Computed values

Within rev-vdW-DF2//r2SCAN+rVV10, the etch step (*Si)SiCl3 + Cl(g) → *Si• + SiCl4(g) (Cl• breaking the last Si-Si back bond; once the site has reacted with 2 Cl2) on mono-Cl-terminated Si(100)-(2×1) (one Cl bonded to each dimer atom) (1.18 nm² cell) (remark: r2SCAN+rVV10 missed its lab check on barriers; includes the strain of a crowded layer; semilocal DFT tends to lower or remove radicals' barriers) is found to have an intrinsic barrier from the adsorbed state of 0.34 eV. The reaction HexSH → C6H13S* + H* (by S-H scission, opening one of the surface's Si-O bonds; HexSH = hexanethiol) on model SiOCH: methylated a-SiO2, 2.8 Si-CH3 nm⁻², 1.4 OH nm⁻² (1.45 nm² cell) was studied in HSE06-D3(BJ)//r2SCAN+rVV10 (remark: r2SCAN+rVV10 missed its lab check on barriers; one patch of a glass that a learned potential made; the slab may have a lower form), where its transition-state energy relative to the adsorbed state equals 1.88 eV and its apparent activation energy relative to the separated reactants equals 0.90 eV.